First-principles data

## non-crystalline In–Ga–Zn oxide with [In]:[Ga]:[Zn] = 2:1:1, O atom (bonded to 2 In and 1 Zn; 3.39 Å from the defect) (the higher in coupling of 2 such) at an O vacancy (charge +2; the missing O was bonded to 4 In; nearest metals In at 2.1 Å, In at 2.2 Å, In at 2.6 Å, In at 2.9 Å and In at 3.5 Å)
LAK on r²SCAN geometries results
remark: such values missed their lab check; a learned potential made the glass
¹⁷O quadrupole coupling constant (C_Q): 5.18 MHz

## InGaZnO4 (amorphous), In atom (neighbours O at 2.05, 2.15, 2.16, 2.26, 2.26 and 2.29 Å; nearest metal Ga at 3.04 Å; 4.52 Å from the defect) at an O vacancy (charge +1; the missing O was bonded to 1 In, 1 Ga and 1 Zn; nearest metals Ga at 1.8 Å, In at 2.1 Å, Zn at 2.7 Å, Zn at 3.0 Å and Ga at 3.4 Å)
HSE06 on r²SCAN geometries results
remark: a learned potential made the glass; this form is never the stable one in HSE06
Ns↑ − Ns↓ in the atom's PAW sphere: 0.002 electrons
p-orbital spin population in the atom's PAW sphere: 0.000 electrons
local d spin magnetization in the PAW sphere: 0.000 electrons

## gaseous Ga(C8H19Sb)(tBu)3 (C8H19Sb has SMILES C[CH2][Sb]([CH2]C)[C](C)(C)C), from the crystal with space group P21/c, 4 formula units per primitive cell
rev-vdW-DF2 results
dipole moment μ: 4.30 D
mean r(Ga–C): 2.057 Å
mean r(Ga–Sb): 2.941 Å

## bare Mo(110), reaction Mo(NMe2)4 → C8H23MoN4* + H* (by C-H scission; Mo(NMe2)4 = tetrakis(dimethylamido)molybdenum) at a full inhibitor layer of bis(dimethylamino)dimethylsilane (bound by SiMe2(NMe2)2 → SiC6H17N2* + ½ H2; 2.0 per nm²), 1.54 nm² cell, gas at 10 Pa
transition-state theory on optB88-vdW//r²SCAN+rVV10 results
remark: not checked against measurements; a product has no bond to the surface, and might desorb; assumes that the H is carried off; its electronic state is in doubt; the inhibitors move aside, over an unknown barrier; with estimated vibrations
lg(r_net / s⁻¹) per site, competing pathways excluded, T = 150 °C: -15.4
lg(r_net / s⁻¹) per site, competing pathways excluded, T = 250 °C: -13.4
lg(r_net / s⁻¹) per site, competing pathways excluded, T = 350 °C: -12.1

## gaseous ReO(NH2), name: amidooxorhenium
binary-encounter-Bethe (BEB) theory on Hartree-Fock orbitals with an ωB97M-V threshold results
remark: not checked against measurements; Hartree-Fock's electronic state may differ from DFT's
peak value of the total electron ionisation cross-section Q_ion: 8.91 Å²
electron energy at the ionization cross section maximum: 79 eV

## gaseous HfEt(NMe2)2⁺, rearranged, cation of: bis(dimethylamido)(ethyl)hafnium
ωB97M-V//ωB97X-D3(BJ) results
ground state multiplicity M: 1

## ZrO2:Ti (Pca2₁, Ti on 6.25% of cation sites), on a (111) polar-phase template at -1% epitaxial strain, in its own energetically favored orientation, one Zr30Ti2O64 quasirandom configuration
r²SCAN+rVV10 results
V/N_cation: 33.18 Å³
in-plane film stress, averaged over the two in-plane directions (tensile > 0): -3.9 GPa

## dissociative (e,2e) ionization of gas-phase Ru(CO)2(PF3) to PF3⁺ and neutral Ru(CO)2
r²SCAN-D4//ωB97X-D3(BJ) results
remark: not checked against measurements
thermodynamic threshold (T = 0 K): 12.76 eV

## gas-phase ion-pair formation e⁻ + Sc(OMe)2 → Sc(OMe)⁺ + OCH3⁻ + e⁻
ωB97M-V//ωB97X-D3(BJ) results
remark: not checked against measurements; unsure, as CCSD(T) disagrees
thermodynamic threshold (T = 0 K): 9.14 eV

## niobium nitride (space group P-6m2), hydrogen trapped by the niobium vacancy, H coordinated by 2 Nb and 4 N
r2SCAN results
remark: not checked against measurements
binding energy Eb between the vacancy and the H interstitial (zero-point vibrations omitted, positive if binding is favourable): 0.66 eV
binding energy Eb between the vacancy and the H interstitial (zero-point vibrations included, positive if binding is favourable): 0.70 eV

## aqueous-phase reaction of HF2⁻ with Si(OH)3-SiH3 (Si cluster model) that breaks the Si-Si bond, associative pathway, 2 additional explicit waters, etchant concentration 1 mol/L
PBE0-D3(BJ)/SMD//B3LYP-D4 results
remark: this method missed its lab check
activation free energy at 25 °C (largest rise from the reactants or any earlier minimum): 54.3 kJ mol⁻¹
log10(k_Eyring/s⁻¹) per bond at 25 °C with 1 mol/L etchant: 3.3

## gaseous AlF2(NH2), name: amidodifluoroaluminium
r²SCAN-D4//ωB97X-D3(BJ) results
remark: this method's mean absolute error is over its lab check's limit
IP_vert: 10.61 eV

## CNCO_ads on ruthenium (10-15)
r²SCAN+rVV10//rev-vdW-DF2 results
remark: the same calculation in rev-vdW-DF2 missed its lab check
formation energy relative to CH4(g), NH3(g), H2O(g) and H2(g): 3.35 eV

## the gas-phase reaction AlH2(CH3) → Al(CH3) + H2
RPBE//PBE0-D3(BJ) results
remark: the same calculation in ωB97M-V missed its lab check
ΔrH(298 K): 99.3 kJ mol⁻¹

## a stack of monoclinic HfO2(010) between Mo(110) electrodes with 5.6 more O per nm², interface 2
r2SCAN results
remark: one small model of the interface
areal density of electrode–oxide Mo-O bonds: 29.0 per nm²
average length of interfacial Mo-O bonds between electrode and oxide: 2.20 Å

## non-crystalline In–Ga–Zn oxide with [In]:[Ga]:[Zn] = 10:1:1, O atom (neighbours In at 2.08 Å (which has 3 O), In at 2.16 Å (5 O), In at 2.18 Å (5 O), In at 2.60 Å (6 O); 2.26 Å from the defect) at an O vacancy (charge +1; the missing O was bonded to 3 In; nearest metals In at 1.7 Å, In at 2.1 Å, In at 2.7 Å, In at 3.0 Å and In at 3.5 Å)
r2SCAN results
remark: a learned potential made the glass; the structure isn't a minimum in HSE06; this form is never the stable one in HSE06
Ns↑ − Ns↓ in the atom's PAW sphere: 0.004 electrons
p-orbital spin population in the atom's PAW sphere: 0.080 electrons